First-principles data

Ca₂PbSnO₆(010) slab (P2₁/c, No. 14), 5.8 Å thick layer / r2SCAN+rVV10 / ionisation energy 6.00 eV
Mg₂ZnS₂Se(100) slab (Cmc2₁, No. 36), 17.9 Å thick layer / HISS (remark: doubtful: it includes the strain energy of another functional's geometry) / surface energy 0.61 J/m^2
AuInBi (P3m1, No. 156), neutral Au interstitial (Auᵢ), 36-atom simulation cell / DFT (PBEsol) / N(E) within ~0.4 eV of EF 0.383 states/eV per atom
CdSr3CaO5 (Cm) / SevenNet-l3i5 (machine-learned potential) / polycrystalline shear wave velocity 3.010 km/s / θD^el 394.7 K
Cr4SnSe8 (R-3m), neutral Cr vacancy (site 1 of 2), 26-atom cell, from the pure elements / DFT (PBEsol) / E_f 0.75 eV
Pt₆Ni₂Al(100) slab (C2/m, No. 12), 8.1 Å thick layer / HSE06 hybrid DFT / magnetic moment per atom 0.45 μB/atom
Ca₂Cu₄GeAs₃ (C222, No. 21), Pb at the As position (PbAs) (4-fold site), 1 in every 9 substituted / r2SCAN+SOC / N(E) within ~0.4 eV of EF 0.261 states/eV per atom
Nb₂In₅ (P4/mbm, No. 127) / DFT-LDA / N(E) within ~0.4 eV of EF 0.457 states/eV per atom
CdHgZnS₃ (P2₁, No. 4), Ag at the Hg position (AgHg), 1 in every 6 substituted / DFT (PBEsol) / energy of substitution 0.96 eV
Co₄Al₃Ge (Pmmm, No. 47), Fe at the Co position (FeCo) (next to 8 Al), 1 in every 16 substituted / DFT (PBEsol) / N(E) within ~0.4 eV of EF 0.537 states/eV per atom / spin polarisation of the electronic states near the Fermi level 18.58 % / total spin moment ms of the cell 4.216 Bohr magnetons / largest single-site spin moment (m_max) 0.450 Bohr magnetons
TaZn3 (P63/mmc), (10-11) surface, 9.4 Å film / PET-MAD-S 1.6 (machine-learned potential) / surface energy 2.16 J/m^2
LaPd₈In₂(010) slab (P1̄, No. 2), 18.5 Å thick layer / r2SCAN meta-GGA / surface energy 1.31 J/m^2
alpha-TeO₂, Ag at the Te position (AgTe), 1 in every 16 substituted / DFT (PBEsol) (remark: doubtful: the moment doesn't fit the electron count, so bands are partly filled on this k-mesh) / calculated largest energy gap near the Fermi level 1.554 eV / calculated occupied-unoccupied gap 0.000 eV [experiment: undoped TeO2 (α, P41212): optical gap 3.75 eV]
TiAu₂Al (Fm3̄m, No. 225) / DFT (PBEsol) / atomic volume 16.2 Å³/atom
Fe₂IrRh₃Pt₃ (Cm, No. 8) / HSE06 hybrid DFT (remark: not the ground state; doubtful) / Fe₂Ir₄Pt₃–Fe₂Rh₄Pt₃ mixing energy (C2/m endmembers as reference) 3.520 meV/atom
MnPdS2 (R-3m), (11-20) surface, 6.2 Å film / MACE-MPA-0 (machine-learned potential) / surface energy 0.65 J/m^2
SrV2MoO8 (C2/m) / DFT (PBEsol) / calculated E_gap 0.00 eV
Fe₉Al₂Ga (Immm, No. 71) / PBEsol+DMFT / largest long-lived d-shell local moment in the paramagnetic state 2.228 Bohr magnetons / largest instantaneous d-electron local moment 2.548 Bohr magnetons
Hf4Ni4Si5Ge3 (Cm) / r2SCAN meta-GGA / N(E) within ~0.4 eV of EF 0.247 states/eV per atom / maximum zone-centre vibrational frequency of the computational cell 514.3 cm⁻¹ / HfNiSi₂–HfNiGe₂ mixing energy (Cmcm endmembers as reference) 16.59 meV/atom
CoNiCu4 (Cm), (010) surface, 6.1 Å film / DFT (PBEsol) / ⟨dNN⟩ 2.384 Å / z_max − z_min of the slab's atomic positions 4.858 Å / minimum nearest-neighbour distance 2.256 Å
NbV₂Mo(110) slab (P4/mmm, No. 123), 8.7 Å thick layer / r2SCAN meta-GGA / workfunction 4.58 eV
GeSbTe3, As substituting for Ge in a sheet, 25% As / HISS / workfunction 5.16 eV
Sc4ZrZn (P4/mmm), (110) surface, 9.1 Å film / HSE06 hybrid DFT (remark: doubtful: it includes the strain energy of another functional's geometry) / surface energy 1.25 J/m^2
Sn3Pt2S10 (C2/m) / HISS / calculated E_gap 2.45 eV